DFT results

1. Ti2ZnGa3 (#65): DFT (r2SCAN) bulk elastic modulus 120 GPa
2. MgBe2P2 (P-3m1): DFT (r2SCAN) bulk elastic modulus 94 GPa
3. K2SrBe2F8 (#166): DFT (r2SCAN) bulk elastic modulus 50 GPa
4. Cs2Mg(SO4)2·6H2O (#14): r2SCAN+U+rVV10 bulk elastic modulus 29 GPa
5. MnZnSb (#11): DFT (r2SCAN) bulk elastic modulus 58 GPa
6. MgHgCd2S4 (I-42m): r2SCAN+rVV10 bulk elastic modulus 62 GPa
7. ZrAsTe (#71): r2SCAN+D4 bulk elastic modulus 71 GPa
8. Li2NiSiO4 (#31): r2SCAN+U bulk elastic modulus 100 GPa
9. Ga4GeSb2Te (I-42m): r2SCAN+rVV10 bulk elastic modulus 55 GPa
10. Th6Mn23 (#225): DFT (r2SCAN) bulk elastic modulus 68 GPa
11. Li3P11 (R3): r2SCAN+rVV10 bulk elastic modulus 17 GPa
12. Sc5SbTe5 (C2/m): DFT (r2SCAN) bulk elastic modulus 56 GPa
13. Hf3Co4Si4 (#71), non-spin-polarized: DFT (r2SCAN) bulk elastic modulus 200 GPa
14. CaIr2Si2 (I4/mmm), no spin: DFT (r2SCAN) bulk elastic modulus 152 GPa
15. Cs2PbCl6 (#225): r2SCAN+rVV10 bulk elastic modulus 15 GPa
16. LaUN2 (#166): DFT (r2SCAN) bulk elastic modulus 153 GPa
17. YMo16O44 (#1): r2SCAN+U bulk elastic modulus 35 GPa
18. Na2NiO2 (#36): r2SCAN+U bulk elastic modulus 83 GPa
19. VFeCoGe (#216): DFT (r2SCAN) bulk elastic modulus 216 GPa
20. MnTi3Se6 (#148): r2SCAN+rVV10 bulk elastic modulus 54 GPa
21. Ba2VSi2O8 (P4bm): r2SCAN+U bulk elastic modulus 90 GPa
22. Bi2Au4O5 (#52): DFT (r2SCAN) bulk elastic modulus 55 GPa
23. ScMn3Rh3P4 (#187): DFT (r2SCAN) bulk elastic modulus 140 GPa
24. TiVC2 (#166): DFT (r2SCAN) bulk elastic modulus 293 GPa